Computed values

Formula	Case	Theory	new Pt-Si bond length in the product [angstrom]
Si(100)-2×1 slab with the dangling bond of every dimer atom saturated by one H	reaction Si-H* + Pt(acac)2 → Si-Pt(acac)* + Hacac (ligand exchange on a hydrogen-ended surface), 1.18 nm² cell	r2SCAN+rVV10	2.39